a-InGaZnO (In:Ga:Zn = 1:1:2), Zn atom (bonded to 4 O; 3.07 Å from the defect) at interstitial H (charge -1; as H on metal; nearest metals Zn at 1.7 Å, In at 2.0 Å, Zn at 2.5 Å, Ga at 3.1 Å and Zn at 3.1 Å) by LAK on r2SCAN geometries (remark: such values missed their lab check; a learned potential made the glass; usually not the lowest form at this charge) -> quadrupole coupling C_Q of ⁶⁷Zn 26.0 MHz
oxygen vacancy (V_O) in amorphous indium gallium oxide with In:Ga = 3:1, mean over sites, Fermi level at the conduction band minimum, against ½O2 by r2SCAN (remark: a learned potential made the glass; not checked against measurements; some of its traps are shallow in r2SCAN, and may ionise in a larger cell) -> formation energy (charge 0) 3.73 eV
Ru (P63/mmc), adsorbed atomic Cl on the (0001) surface, unreconstructed, with the A step (close-packed, with a square microfacet), on the vicinal (01-19) surface with terraces 10.5 Å wide on average, between A and B steps in turn, one Cl per 8.1 Å of step, with Cl at the step, bonded to 1 Ru of the step's edge by PBEsol (remark: not checked against measurements; on a coarse k-mesh; may be a saddle) -> energy above its best site at the step 0.51 eV
InGaZnO4 (P2/m), Co on Ga's site, with its cations ordered, net spin 4 μB at charge 0 and 3 μB at charge -1 by HISS (remark: such values missed their lab check) -> emission width at 0 K (hole capture at charge -1) 0.52 eV
H-covered 4H-SiC(0001) with one adatom bound to each topmost Si, etch step (*C)3SiH + H2O(g) + H2O(g) → (*C)3Si(OH) + H2(g) + H2O(g) (H2O replacing H, with a second H2O as the proton's relay), 0.98 nm² cell by r2SCAN+rVV10 (remark: on the hexagonally stacked one of this polytype's two terraces) -> highest occupied level of the slab (after the step, with any gaseous product gone, relative to vacuum) -6.02 eV, lowest unoccupied level of the slab (after the step, with any gaseous product gone, relative to vacuum) -3.20 eV, change in the cell's outward dipole (after the step, with any gaseous product gone, from the surface before the step) 0.06 e Å
[Ta(C₂H₆O₇P₂)(OH)₃(H₂O)] in water, octahedral, singlet, ligand bound by 2 phosphoryl O, protonated at alcohol O and phosphoryl O ×2; ligand, in any protonation state: 1-hydroxyethane-1,1-diphosphonate by ωB97M-V/SMD//B3LYP-D4 with no outer waters -> intrinsic atomic orbital charge on Ta 2.00 e, intrinsic atomic orbital charge on the 1-hydroxyethane-1,1-diphosphonate ligand -1.14 e, mean intrinsic atomic orbital charge per hydroxide ligand -0.33 e, intrinsic atomic orbital charge on the water ligand 0.14 e, intrinsic atomic orbital charge on the most positive H 0.440 e
gas-phase reaction AsEt3 + H2O → AsEt2(OH) + C2H6 by ωB97M(2)//PBE0-D3(BJ) (remark: not checked against measurements; the barrier from the reactants' complex may be much higher) -> activation enthalpy at 298 K (one step, from separated reactants) 266.0 kJ/mol
the reaction C2H2* → 2 CH* on Rh(111) precovered with 3.0 CHC per nm², 1.01 nm² cell by rev-vdW-DF2 (remark: this method missed its lab check on clean surfaces' barriers) -> activation barrier from the adsorbed reactant 0.88 eV, reverse activation barrier from the separately adsorbed products 1.19 eV
cubic In₂O₃, Mn_In, charge 0, spin 2, on the In site with 6 O at a mean 2.19 Å, about C2 symmetry, nucleus: In with 6 O at 2.13 to 2.28 Å, 3.77 Å from the atom with the most spin, mean of 2 alike by HSE06 -> quadrupole coupling eQVzz/h of ¹¹⁵In 173 MHz, field-gradient asymmetry η 0.63, net spin on the atom (in its Voronoi cell) 0.002 electrons, net s spin on the atom (in its PAW sphere) 0.002 electrons, net p spin on the atom (in its PAW sphere) 0.001 electrons
gas-phase EI fragmentation pathway SbOBr + e⁻ → SbBr + O⁺ + 2e⁻ by CCSD(T)//ωB97X-D3(BJ) (remark: not checked against measurements) -> thermochemical threshold energy at 0 K 17.99 eV
OH-terminated α-quartz SiO₂(0001) with 9.7 geminal OH groups per nm², ordered monolayer of the aminosilane C10H17NSi (O-H* + R-SiMe2(NMe2) → O-SiMe2R* + HNMe2, R = phenyl), 1.95 molecules per nm², 2 per cell by r2SCAN+rVV10 on rev-vdW-DF2 geometries (remark: not checked against measurements) -> reaction energy per molecule (from the uncoated surface and the gas, negative if favourable) -0.94 eV
AlRh (Pm3̄m), unsupported 0.45-nm-thick nanosheet with (100) faces, made, 3 atomic layers, both faces Al-terminated by PBEsol on rescaled r2SCAN geometries (remark: the relaxation wasn't fully converged; functionals differ widely on its moments) -> largest atomic magnetic moment 0.15 μB, lowest atomic magnetic moment (negative if opposed to the largest) 0.01 μB, net sum of the atomic magnetic moments (per 3-atom cell) 0.17 μB
a free-standing (111) film of 5 cation layers cut from monoclinic (P21/c) Hf0.5Zr0.5O2, Hf and Zr in alternate planes, with 3 HCl taken up on each face per 49 Å² cell by r2SCAN+rVV10 (remark: not checked against measurements) -> surface energy (mean of both faces, relative to the crystal and free HCl at 0 K) 0.08 J/m2, energy relative to the bulk monoclinic (P21/c) phase and free HCl at 0 K 25.4 meV per cation, energy change from the bare film (per HCl taken up, negative if favorable) -1.590 eV
a shorted capacitor of wurtzite Al0.67Sc0.33N (0001) between Hf-ended HfN(111) electrodes, 8 cation planes thick, ordered alloy with zigzag chains of the rarer cation, rock-salt HfN strained to fit the film, abrupt single-domain model, planes counted from the interface that the polarization points away from by r2SCAN+rVV10 (remark: not checked against measurements) -> mean cation Bader charge in cation plane 1 2.19 e, mean cation Bader charge in cation plane 2 2.22 e, mean cation Bader charge in cation plane 3 2.23 e, mean cation Bader charge in cation plane 4 2.23 e, mean cation Bader charge in cation plane 5 2.23 e, mean cation Bader charge in cation plane 6 2.23 e
CH₃C(CH₃)O adsorbed on the Cu(111) surface by optB88-vdW//rev-vdW-DF2 (remark: the same calculation in rev-vdW-DF2 missed its lab check on binding energies) -> harmonic free energy of adsorption at 10 Pa (200 °C) 0.69 eV, harmonic free energy of adsorption at 10 Pa (300 °C) 0.93 eV, harmonic free energy of adsorption at 10 Pa (400 °C) 1.16 eV
single gas-phase pair of neutral Sc and Ga atoms, lowest electronic state found, spin-unrestricted by scalar-relativistic Hartree-Fock (remark: unlike r2SCAN's) -> net number of unpaired spins (0.3 Å apart) 4, net number of unpaired spins (0.45 Å apart) 0.00, net number of unpaired spins (1.1 Å apart) 4, net number of unpaired spins (1.2 Å apart) 4, net number of unpaired spins (1.5 Å apart) 2, net number of unpaired spins (1.6 Å apart) 2
short-circuited V(001)/BaTiO₃(001)/V(001) capacitor with a tetragonal P4mm film, 16 cation planes thick, ending in TiO2 below and BaO above, bcc V strained to fit the film, abrupt single-domain model, polarized away from the top interface, reached by spontaneous reversal from the opposite polarity by PBEsol with a finer k-mesh on r2SCAN+rVV10 geometries (remark: the same calculation in HSE06 missed its lab check; the electrode is strained by up to 5.9%; carriers spilled into the film in r2SCAN+rVV10, so barriers and fields reflect a pinned band edge, not the interface) -> electron barrier (interface that the polarization points away from) -0.44 eV, electron barrier (interface that the polarization points toward) 0.02 eV, hole barrier (interface that the polarization points away from) 2.27 eV, hole barrier (interface that the polarization points toward) 1.81 eV
As substituting for Si at the (211) twin boundary in C11b WSi2, one solute atom per 0.85 nm² by RPBE (remark: not checked against measurements) -> segregation energy from a substitutional site in bulk WSi2 (negative if bound) (most stable site) -0.71 eV
Ta₂N (P3̄m1), O randomly substituted for N, 3.0 per 100 lattice sites, or 9% of the N sites by PBEsol -> density 15.8 g/cm³, volume change from the perfect crystal with as many sites (uncertain by 0.5 points or more) 0.0 %
amorphous HfO₂ with 6.7 OH/nm², reaction MoOF4 → MoOF3* + F*, 1.19 nm² cell, gas at 10 Pa by transition-state theory on ωB97M-V//r2SCAN+rVV10 (remark: r2SCAN+rVV10 missed its lab check on sticking probabilities; a higher saddle may lie on the way; includes a rearrangement of the surface; one patch of a glass that a learned potential made; other bonds change too; the adsorbed molecule has a nearly broken bond) -> Arrhenius activation energy of the reaction from the adsorbed state (250 °C) 0.96 eV, log10 of the rate constant of the reaction from the adsorbed state in s⁻¹ (250 °C) 4.6, log10 of the forward rate per site in s⁻¹, ignoring the reverse reaction (250 °C) 4.1
wurtzite AlN with Sc on 16.7% of the cation sites, (0001) film at 0% biaxial strain, one quasi-random Al40Sc8N48 cell by r2SCAN (remark: not checked against measurements) -> lattice constant a 3.184 Å, lattice constant c 5.007 Å
Cl-passivated Si(001)-(2×1) with +1.5% biaxial in-plane strain, reaction GeH4(g) + Cl* → H* + GeH3Cl(g) (exchange with a surface group; the two bonds swap partners) at a surface Si atom, 2.44 nm² cell by ωB97M-V//r2SCAN+rVV10 with a CCSD(T) cluster correction (remark: not checked against measurements) -> activation barrier (from the adsorbed state) 1.72 eV, transition-state energy (relative to the separated reactants) 1.57 eV, reverse barrier (from the adsorbed products) 1.54 eV, overall barrier (largest rise from any state to a later one, desorption included) 1.72 eV
pristine W(110), reaction [C2H6N]* + Hf(MeCp)2Me(OMe) → Me* + [C2H6N]Hf(MeCp)2(OMe) (Hf(MeCp)2Me(OMe) = methoxo(methyl)bis(methylcyclopentadienyl)hafnium) at a full inhibitor layer of bis(dimethylamino)dimethylsilane (bound by SiMe2(NMe2)2 → SiC4H12N* + C2H6N*; 1.3 per nm²), 1.48 nm² cell by optB88-vdW//r2SCAN+rVV10 (remark: not checked against measurements; from a constrained structure, not a true saddle) -> transition-state energy (relative to the separated reactants) 1.71 eV, activation barrier (from the adsorbed state) 2.67 eV
the reaction CH3CH(CH3)O* → CH3C(CH3)O* + H* on N/Ti-terminated TiN(100) by r2SCAN+rVV10//rev-vdW-DF2 (remark: not checked against measurements) -> reaction energy (each species adsorbed separately) 1.14 eV
crystalline Si₃Ge (P-4m2) with 2.5×10²⁰ cm⁻³ of C impurities at 0.694% Si-site occupancy, ordered alloy, periodic array of neutral dopants, site beside 4 Si, at the undoped r2SCAN lattice, site symmetry -42m by r2SCAN (remark: not checked against measurements; another form is close in energy, and other methods may prefer it) -> mean nearest-neighbor distance of C 2.023 Å, displacement of C from the lattice site 0.00 Å, mean nearest-neighbor distance of the replaced atom in the undoped host 2.362 Å, mean linear lattice strain if the cell were freed -0.211 %, lattice strain along c if the cell were freed -0.210 %, lattice strain perpendicular to c if the cell were freed -0.211 %
e + C₂F₅CN → CN + C₂F₅+ + 2e (dissociative ionization, gas phase), parent molecule: pentafluoropropionitrile by r2SCAN-D4//ωB97X-D3(BJ) -> thermochemical threshold energy at 0 K 13.82 eV
amorphous In-Ga-Zn oxide (In:Ga:Zn = 2:1:1), In atom (neighbours O at 2.11, 2.13, 2.15, 2.28, 2.29 and 2.48 Å; H at 2.03 Å; nearest metal Zn at 2.87 Å; 2.03 Å from the defect) at an O vacancy holding one H (charge 0; as H on metal; the missing O was bonded to 3 In and 1 Zn; nearest metals In at 1.8 Å, Zn at 2.1 Å, In at 2.2 Å, In at 2.4 Å and Ga at 3.3 Å) by LAK on r2SCAN geometries (remark: not checked against measurements; a learned potential made the glass; it may ionize in a larger cell; the isotropic part lacks core polarization; this form is never the stable one in HSE06) -> isotropic ¹¹⁵In hyperfine coupling 73.0 MHz, principal ¹¹⁵In hyperfine value (smallest in size) 63.0 MHz, principal ¹¹⁵In hyperfine value (middle in size) 64.0 MHz, principal ¹¹⁵In hyperfine value (largest in size) 91.0 MHz
gaseous Ru(acac)2(CO)2⁻, doublet, anion of: bis(acetylacetonato)dicarbonylruthenium by ωB97X-D3(BJ) -> smallest O-Ru-O angle 78 degrees, largest O-Ru-O angle 150 degrees
Si-N bond breaking in silicon nitride (modeled by the cluster Si(NH₂)₃-N(SiH₃)₂) by H2O with assistance from F⁻ in aqueous solution, 3 further explicit waters, etchant at 1 mol/L, associative path by ωB97M-V/C-PCM//B3LYP-D4 (remark: this method missed its lab check; the change with temperature is unreliable; ωB97M-V's Si-N barriers are far below those from measured etch rates) -> log10 of the Eyring rate per bond in s⁻¹ (80 °C, 1 mol/L of etchant) -4.4
pre-reactive complex of the abstraction TaBr₅ + CH₃ → TaBr₄ + CH₃Br in the gas phase, doublet by PW6B95-D3(BJ)//ωB97X-D3(BJ) (remark: not checked against measurements; strong spin-orbit coupling is left out) -> enthalpy at 298 K relative to the separated reactants -28.6 kJ/mol
Al(CH3)2Cp adsorbed on Al-terminated γ-TiAl(110) by detailed balance with unit sticking on optB88-vdW//rev-vdW-DF2 (remark: the same calculation in rev-vdW-DF2 missed its lab check on binding energies; some starts fell apart, so it may be short-lived) -> log10 of the desorption rate constant in s⁻¹ (200 °C) 8.0, log10 of the desorption rate constant in s⁻¹ (300 °C) 9.9, log10 of the desorption rate constant in s⁻¹ (400 °C) 11.2
AlTi₂C (P6₃/mmc), diffusion of interstitial H, no tunneling, in the slowest direction, along [001] by RPBE + harmonic transition-state theory on rescaled r2SCAN geometries and vibrations (remark: not checked against measurements) -> log10 of the diffusivity in m²/s (100 °C) -30.7, log10 of the diffusivity in m²/s (400 °C) -19.2, log10 of the diffusivity in m²/s (800 °C) -14.0, activation energy of diffusion (Arrhenius slope at 400 °C) 1.89 eV, log10 of the diffusion prefactor D0 in m²/s (400 °C) -5.1